DFT results

[HSE06+D3] Cd2ZnO3 (#36): cell volume per atom = 14.3 Å³ per atom
[HSE06] ZrGeO4 (#141): calculated minimum direct energy gap = 6.37 eV, bandgap calculated with spin–orbit coupling (SOC) = 6.37 eV, density = 5.39 g/cm³, energy above the convex hull of competing phases = 11 meV atom⁻¹
[r2SCAN+rVV10] YTe2S (#63): majority-minus-minority spin polarisation of the current = 0.00 %, rms Fermi velocity = 17.44 10⁵ m/s, smallest unscreened plasma frequency for any polarisation direction = 0.31 eV, resistivity–mean free path product = 18.8 10⁻¹⁶ Ω m², best-axis ρλ product = 12.1 10⁻¹⁶ Ω m², max. eigenvalue of the ωp tensor = 8.45 eV
[r2SCAN+rVV10] Ba4Bi3HgO12 (#83): density = 8.19 g/cm³, energy above the convex hull of competing phases = -28 meV atom⁻¹, cohesive energy per atom = 4.52 eV per atom
[r2SCAN+rVV10] calcite-type GaBO3: shear modulus G = 120 GPa, Young's modulus = 304 GPa
[r2SCAN] TlTaO3(001) surface (#12) (remark: may be polar): surface energy γ = 0.76 J/m²
[an independent-particle absorption spectrum (r2SCAN, shifted to HSE06's gap)] MgGa(CN2)2(OH) (#1), gap: HSE06, wavelength: 589, thickness: 500: calculated absorption onset relative to the band gap = 0.41 eV, index of refraction at 589 nm = 1.93, double refraction for 589 nm light = 0.648
[r2SCAN] Pa3SnN4 (#123): cell volume per atom = 17.4 Å³ per atom